| compound | space group | case | method | remark | result |
|---|---|---|---|---|---|
| La2ScZn | P4mm | - | N12-SX | - | DOS within ~0.2 eV of EF 0.797 states/eV per atom; average vF 4.321 10⁵ m/s |
| ZrNbNiP | P21/m | (010) surface plane, 7.1 Å film | PBEsol | - | DOS within ~0.2 eV of EF 0.997 states/eV per atom |
| Y2Pd2Au | P4/mbm | (100) surface, 7.4 Å film | HSE06 | doubtful | DOS within ~0.2 eV of EF 0.356 states/eV per atom |
| NiCuZnAl | P4mm | - | HISS | - | DOS within ~0.2 eV of EF 0.244 states/eV per atom; average vF 11.71 10⁵ m/s |
| YZr2N3 | I4/mmm | (001) surface, 20.9 Å film | LDA | - | DOS within ~0.2 eV of EF 0.237 states/eV per atom |
| La4YSe5 | I4/mmm | - | HSE06 | - | DOS within ~0.2 eV of EF 0.478 states/eV per atom |
| ZrCo6Si6 | P6/mmm | (10-11) surface, 11.0 Å film | WC | - | DOS within ~0.2 eV of EF 0.645 states/eV per atom |
| BaCa2Au2 | Cmc21 | (110) surface plane, 8.3 Å film | PBEsol | doubtful | DOS within ~0.2 eV of EF 0.822 states/eV per atom |
| Ta2NiS4 | P-3m1 | two-dimensional (2D) nanosheet, 2 layers | LDA | - | DOS within ~0.2 eV of EF 0.549 states/eV per atom; largest on-site spin moment 0.000 μB |
| InNiSb | F-43m | (110) surface, 6.6 Å film | SG4 | - | DOS within ~0.2 eV of EF 0.653 states/eV per atom |
| Co3AgCu2 | P3m1 | - | optB88-vdW | - | DOS within ~0.2 eV of EF 0.749 states/eV per atom; spin polarisation near the Fermi level -56.86 %; largest on-site spin moment 1.634 μB |
| WSb2S | C2/m | (110) surface, 12.5 Å film | PBEsol | - | DOS within ~0.2 eV of EF 0.334 states/eV per atom |